Calculated properties

formula & space group & system & theory & remark & electron effective mass [m₀] & experiment \\
\hline
In$_{7}$P$_{5}$As$_{2}$ & No. 119 & - & vdW-DF-cx & - & 0.03 & - \\
C$_{18}$H$_{10}$S$_{4}$ & No. 2 & P = 2 GPa & r²SCAN+D3(BJ) & - & 0.99 & - \\
ZrPtS$_{4}$ & No. 10 & +1% axial strain in the [001] direction & TASK & - & 0.49 & - \\
KNaMnCl6 & P312 & - & PBEsol & doubtful & 3.51 & - \\
Cd$_{2}$SnSe$_{3}$S & No. 8 & uniaxially strained by +3.6% along [001], zero transverse strain & PBEsol & - & 0.15 & - \\
HfZr2SiC4 & P3m1 & at 5 GPa & PBEsol & - & 0.49 & - \\
BiBr3 & P21/c & +0.5% uniaxial strain along [010] & rev-vdW-DF2 & - & 0.60 & - \\
CaPdO$_{3}$ & No. 186 & lattice parameters set to CaNiO$_{3}$ values & r²SCAN+rVV10 & - & 1.04 & - \\
Ga$_{4}$TeSe$_{3}$ & No. 186 & +0.5% axial strain in the [1-100] direction & rev-vdW-DF2 & - & 0.07 & - \\
4H-germanium carbide & No. 186 & - & LDA & - & 0.36 & - \\
LiTiRhPb & No. 216 & - & r2SCAN & doubtful & 7.43 & - \\
HgSe & P3221 & +2.4% uniaxial strain along [1-100], other dimensions held & PBEsol & doubtful: two programs disagree under PBEsol & 1.00 & unstrained HgSe (zinc blende, F-43m): electron mass = 0.03 m_e \\
Al5GaN5As & P1 & - & r2SCAN & - & 0.26 & - \\
Mg4Cd4S7Se & P3m1 & on the lattice of Mg4Zn4S7Se & r2SCAN & - & 0.24 & - \\
MgZnHg$_{2}$SeTe$_{3}$ & No. 38 & - & r2SCAN & - & 0.07 & - \\
NaGaP & No. 12 & - & TM & - & 0.18 & - \\
Ga5PAs3Sb & Imm2 & - & r²SCAN+rVV10 & - & 0.07 & - \\
Sr$_{4}$CaS$_{5}$ & No. 139 & - & WC & doubtful & 0.42 & - \\
Ga5N2P2As & Imm2 & - & PBEsol & - & 0.07 & - \\
Na$_{4}$BaAs$_{2}$ & No. 166 & +3% (10-10) biaxial strain & r2SCAN & - & 0.13 & - \\
PbCa3O4 & Pm-3m & - & SCAN+rVV10 & - & 0.72 & - \\
RbCuF$_{6}$ & No. 148 & lattice parameters set to RbAuF$_{6}$ values & PBEsol+D3(BJ) & doubtful & 5.90 & - \\
K2LiScBr6 & P4/mcc & - & r2SCAN & doubtful & 2.64 & - \\
SrAl$_{2}$P$_{2}$ & No. 194 & - & LAK & - & 0.44 & - \\